{"compound": "β-Si3N4(0001) with 6.0 Cl and 6.0 NH per nm²", "system": "surface N atom (bonded to 3 Si; 1.7 Å below the surface's top heavy atom; one of 3 alike)", "method": "HSE06 ΔSCF on r2SCAN+rVV10 geometries", "remark": "its lab check passed, but had no case like this", "vacuum-referenced N 1s core-level binding energy calibrated against one experimental peak [eV]": 402.69, "N 1s binding energy shift relative to the substrate peak [eV]": -0.03}
{"compound": "amorphous SiO2 with a surface OH density of 4.1 nm⁻²", "system": "N atom (in C4H12N2Sn; bonded to 2 C and Sn) of the adsorbed product of the step O-H* + O-Sn(NMe2)3* → (O)2Sn(NMe2)2* + HNMe2 (earlier: Sn(NMe2)4 binds at O-H and loses NMe2 as HNMe2), adsorbed at an areal density of 0.69/nm²", "method": "HSE06 ΔSCF on r2SCAN+rVV10 geometries", "remark": "its lab check passed, but had no case like this; one small patch, and a learned potential made the glass; the surface is metastable, as it has a lower form; the product may have lower forms", "N 1s XPS binding energy referred to the vacuum level of the surface before adsorption and calibrated to a single measured peak [eV]": 404.41}